Simulation summary

compound, space group, method, result
Ba3LaY2Te6, C2/m, r2SCAN+rVV10, Bader volume averaged over Ba sites 29.2 Å³; Bader volume averaged over La sites 24.9 Å³; Bader volume averaged over Y sites 17.8 Å³; Bader volume averaged over Te sites 46.8 Å³
Rb5Li6B11O22, C2, r²SCAN, Bader volume averaged over Rb sites 27.0 Å³; Bader volume averaged over Li sites 3.1 Å³; Bader volume averaged over B sites 1.5 Å³; Bader volume averaged over O sites 16.8 Å³
SrCaCuS3, Cmcm, r²SCAN, Bader volume averaged over Sr sites 19.1 Å³; Bader volume averaged over Ca sites 12.8 Å³; Bader volume averaged over Cu sites 13.2 Å³; Bader volume averaged over S sites 30.2 Å³
Y2Co3Ge, P63/mmc, r²SCAN, Bader volume averaged over Y sites 14.8 Å³; Bader volume averaged over Co sites 16.1 Å³; Bader volume averaged over Ge sites 20.8 Å³
Fr2CuCl5, I4mm, r2SCAN+rVV10, Bader volume averaged over Fr sites 40.4 Å³; Bader volume averaged over Cu sites 11.4 Å³; Bader volume averaged over Cl sites 30.6 Å³
Rb6Hg3F14, P3, r²SCAN, Bader volume averaged over Rb sites 26.6 Å³; Bader volume averaged over Hg sites 21.4 Å³; Bader volume averaged over F sites 18.0 Å³
Y5Pt4, Pnma, r²SCAN, Bader volume averaged over Y sites 15.7 Å³; Bader volume averaged over Pt sites 32.3 Å³
Ba2SrNpS6, P21/c, r2SCAN+rVV10, Bader volume averaged over Ba sites 27.6 Å³; Bader volume averaged over Sr sites 18.1 Å³; Bader volume averaged over Np sites 17.0 Å³; Bader volume averaged over S sites 32.2 Å³